Computed values

B1 magnesium oxide, +0.5% uniaxial strain along [111] by PET-OMat-S (machine-learned potential) → energy difference ΔE with respect to the unstrained lattice 0.251 meV per atom, axial stress under uniaxial loading (tensile positive) 1.636 GPa
hexagonal lithium peroxide, -1% biaxial strain in the (11-20) plane by DFT (r2SCAN) → energy difference ΔE with respect to the unstrained lattice 0.958 meV per atom, average in-plane stress (tensile positive) -1.962 GPa
scheelite-type zirconium germanate, +0.75% biaxial strain in the (001) plane by DFT (r2SCAN) → energy difference ΔE with respect to the unstrained lattice 1.732 meV per atom, average in-plane stress (tensile positive) 3.503 GPa
tetragonal zirconia, +1% biaxial strain in the (100) plane by WC → energy difference ΔE with respect to the unstrained lattice 1.817 meV per atom, average in-plane stress (tensile positive) 2.798 GPa
HfSeTe (P3m1), +3% biaxial strain in the (0001) plane, other dimensions held by optB88-vdW → energy difference ΔE with respect to the unstrained lattice 16.16 meV per atom, average in-plane stress (tensile positive) 2.990 GPa
L12 SnPd3, -0.75% biaxial strain in the (111) plane by SG4 → energy difference ΔE with respect to the unstrained lattice 1.736 meV per atom, average in-plane stress (tensile positive) -2.454 GPa
MoW3Se8 (P-6m2), +1.2% biaxial strain in the (0001) plane by GFN1-xTB (tight binding) (remark: doubtful: it relaxed to a cell whose proportions differ from the given one's by over 8%) → energy difference ΔE with respect to the unstrained lattice 3.173 meV per atom, average in-plane stress (tensile positive) 2.184 GPa
AlPd (P213), +1.5% shear strain between [110] and [001] by MEAM (force field) → energy difference ΔE with respect to the unstrained lattice 0.373 meV per atom, shear stress τ 0.587 GPa